Task: estimate the LAK on r2SCAN geometries result for a Zn atom (bonded to 4 O at 1.92 to 1.98 Å) in amorphous In-Ga-Zn oxide (In:Ga:Zn = 2:1:3) (defect-free, quenched sample 2) (remark: such values missed their lab check; a learned potential made the glass).
Answer: C_Q (e²qQ/h) of ⁶⁷Zn -11.5 MHz